Computed values

crystal; space group; system; functional; remark; result
wurtzite GaN; P63mc; Cr on Ga's site, net spin 2 μB at charge +1 and 3 μB at charge 0; DFT-HSE06; such values missed their lab check; emission linewidth at 0 K for hole capture by the 0 charge state 0.49 eV
4H-SiC; -; Mo_i defect, total magnetic moment 3 μB for q = +3 and 2 μB for q = +2; DFT-r2SCAN; "the spin is unsure; such values missed their lab check"; emission FWHM at 0 K for electron capture in charge state +3 0.35 eV
monoclinic HfO2; P21/c; Te_O defect, O site type: 3 × Hf at mean 2.08 Å, spin polarization 0 μB at q = +2 and 1 μB at q = +1; HISS; "it has rearranged away from the named sites; one charge is never the lowest (negative U); the host also self-traps holes; such values missed their lab check"; emission linewidth at 0 K for hole capture by the +1 charge state 0.50 eV
α-quartz SiO2; P3221; Ir_Si defect, total magnetization (μB): 0 for q = +1, 1 for q = 0, metastable minimum for q = 0; DFT-HSE06; such values missed their lab check; "emission FWHM at 0 K for electron capture in charge state +1 0.58 eV; emission linewidth at 0 K for hole capture by the 0 charge state 0.56 eV"
InP; -; V_P defect, total magnetic moment 1 μB for q = 0 and 0 μB for q = -1; HISS; "one charge is never the lowest (negative U); such values missed their lab check"; emission linewidth at 0 K for hole capture by the -1 charge state 0.16 eV
CuAu-type InGaAs2; -; Tc on Ga's site, net spin 1 μB at charge +1 and 0 μB at charge 0; DFT-HSE06; such values missed their lab check; "emission FWHM at 0 K for electron capture in charge state +1 0.10 eV; emission linewidth at 0 K for hole capture by the 0 charge state 0.09 eV"
beta-Si3N4; P63/m; Si_N defect, N site type: 3 × Si at mean 1.73 Å, spin polarization 1 μB at q = +2 and 0 μB at q = +1; HISS; such values missed their lab check; emission FWHM at 0 K for electron capture in charge state +2 0.69 eV
zinc-blende Si0.5Ge0.5; F-43m; Fe_Si defect, ordered compound, not a random alloy, M_tot(q = 0) = 4 μB, M_tot(q = -1) = 5 μB; DFT-r2SCAN; "the spin is unsure; depends on the cell's size; such values missed their lab check"; emission FWHM at 0 K for electron capture in charge state 0 0.06 eV
Si; -; C_i–S_Si complex, total magnetic moment 1 μB for q = +1 and 0 μB for q = 0; DFT-HSE06; "the same atoms are lower as another defect; such values missed their lab check"; emission FWHM at 0 K for electron capture in charge state +1 0.14 eV
InGaZnO4; P2/m; H_i–V_Ga complex, ordered cation arrangement, net magnetization 1 μB (q = -1), 0 μB (q = -2); DD-r2SCAN; "one charge is never the lowest (negative U); such values missed their lab check"; "emission FWHM at 0 K for electron capture in charge state -1 0.50 eV; emission linewidth at 0 K for hole capture by the -2 charge state 0.38 eV"
AlN; -; C_N defect, total magnetic moment 1 μB for q = +4 and 0 μB for q = +3; DFT-HSE06; "it has rearranged away from the named sites; one charge is never the lowest (negative U); an unsure charge correction; such values missed their lab check"; emission FWHM at 0 K for electron capture in charge state +4 0.56 eV
monoclinic ZrO2; P21/c; Hg_Zr defect, total magnetization (μB): 0 for q = 0, 1 for q = -1, metastable minimum for q = -1; DD-r2SCAN; "one charge is never the lowest (negative U); one vibration describes it poorly; the host also self-traps holes; such values missed their lab check"; emission linewidth at 0 K for hole capture by the -1 charge state 0.45 eV
ZnO; -; N_i defect, total magnetic moment 0 μB for q = +3 and 1 μB for q = +2; DD-r2SCAN; "the same atoms are lower as another defect; one charge is never the lowest (negative U); such values missed their lab check"; emission FWHM at 0 K for electron capture in charge state +3 0.49 eV
beta-Ga2O3; C2/m; Mn on Ga's site, on the Ga site with 6 O neighbours at a mean 2.00 Å, net spin 4 μB at charge 0 and 5 μB at charge -1; HISS; "the host also self-traps holes; such values missed their lab check"; emission linewidth at 0 K for hole capture by the -1 charge state 0.61 eV
bixbyite Y2O3; -; V_O defect, total magnetic moment 0 μB for q = +2 and 1 μB for q = +1; HISS; such values missed their lab check; emission FWHM at 0 K for electron capture in charge state +2 0.51 eV
bixbyite In2O3; Ia-3; V_In defect, In site type: 6 × O at mean 2.19 Å, spin polarization 3 μB at q = +2 and 2 μB at q = +1; HISS; "the same atoms are lower as another defect; the spin is unsure; such values missed their lab check"; emission FWHM at 0 K for electron capture in charge state +2 0.50 eV
C; Fd-3m; Cu on C's site, net spin 3 μB at charge 0 and 2 μB at charge -1; HISS; such values missed their lab check; emission linewidth at 0 K for hole capture by the -1 charge state 0.23 eV
GaAs; -; As_Ga defect, total magnetic moment 0 μB for q = +2 and 1 μB for q = +1; DD-r2SCAN; such values missed their lab check; "emission FWHM at 0 K for electron capture in charge state +2 0.14 eV; emission linewidth at 0 K for hole capture by the +1 charge state 0.13 eV"